Computed values

crystal	space group	system	method	remark	result
CN5Nb2Ta4	Pm	neutral missing nitrogen atom (site 3 of 5), 24-atom cell	PBE	-	mean outward shift of the defect site's first shell of neighbours -0.002 Å; largest shift of a host atom 0.090 Å
As7Ga3In4	P1	neutral missing arsenic atom (next to 2 Ga and 2 In), 28-atom cell	PBEsol	-	computed widest gap near the Fermi level 0.399 eV; computed gap between filled and empty levels 0.000 eV
Zr2InC MAX phase	P63/mmc	Zn substituting for In, 1 in 8	r2SCAN	doubtful: it includes the strain energy of another functional's geometry	substitution energy 1.04 eV
BrMnS2Sb(010) surface	C2/m	3.8 Å film	PBEsol	-	surface energy 0.25 J/m2
Al9BaFeNi	P-6m2	-	r2SCAN	doubtful: it includes the strain energy of another functional's geometry	energy of mixing from BaFe2Al9 and BaNi2Al9 in the P6/mmm structure -34.44 meV/atom
tetragonal InSe2Tl	I4/mcm	substitutional zinc on the indium site, 1 in 8	LDA	-	computed gap between filled and empty levels 0.000 eV
Mo2W3(100) surface	C2/m	13.0 Å film	r2SCAN	-	work function 4.38 eV
GaPt6Sn	P4/mmm	substitutional antimony on the tin site, 1 in 4	PBE	-	lattice constant a 4.007 Å; lattice constant c 8.008 Å; mean distance from the doped site to its 12 nearest neighbours 2.870 Å; change in volume per atom 0.337 %